Calculated properties

Within r²SCAN + defect scattering theory, Ti(Al) in Al₂Ti in Cmmm, #65 (the 2d Al site, with the a axis shorter than b) (remark: not checked against measurements; it's magnetic in only some functionals) is found to have a residual resistivity in the dilute limit (averaged over directions) of 19.1 μΩ cm per at.%, a residual resistivity in the dilute limit (along a) of 10.1 μΩ cm per at.%, a residual resistivity in the dilute limit (along b) of 18.7 μΩ cm per at.% and a residual resistivity in the dilute limit (along c) of 28.6 μΩ cm per at.%. Within PBEsol + defect scattering theory, Pt on Nb's site in Nb in Im-3m is found to have a residual resistivity in the dilute limit of 2.38 μΩ cm per at.%. Al on Pt's site in PtSi in Pnma was studied in RPBE + defect scattering theory (remark: not checked against measurements; the crystal distorts easily, so it may depend on the cell), where its residual resistivity in the dilute limit (averaged over directions) equals 35.2 μΩ cm per at.%. Ti(Cu) in CuAl in C2/m, #12 (the 2a Cu site, cell with β = 125°) was studied in r²SCAN + defect scattering theory (remark: not checked against measurements), where its residual resistivity in the dilute limit (averaged over directions) equals 28.1 μΩ cm per at.%, its residual resistivity in the dilute limit (along a) equals 36.1 μΩ cm per at.%, its residual resistivity in the dilute limit (along b) equals 22.2 μΩ cm per at.% and its residual resistivity in the dilute limit (along c) equals 25.8 μΩ cm per at.%. Within PBEsol + defect scattering theory, chlorine displaced off-center from the nickel lattice site in Ni₂Al₃ in P-3m1, #164 (remark: not checked against measurements) is found to have a residual resistivity in the dilute limit (averaged over directions) of 28.9 μΩ cm per at.%. I on Rh's site in Rh in Fm-3m was studied in r²SCAN + defect scattering theory, where its residual resistivity in the dilute limit equals 4.35 μΩ cm per at.%. Within PBEsol + defect scattering theory, Mo(Al) in RuAl in Pm-3m, #221 (remark: not checked against measurements) is found to have a residual resistivity in the dilute limit of 4.84 μΩ cm per at.%. Within LAK + defect scattering theory, Yᵢ in Al₃Y in P6₃/mmc, #194 (remark: not checked against measurements; a host atom left its site as it relaxed) is found to have a residual resistivity in the dilute limit (averaged over directions) of 43.9 μΩ cm per at.%.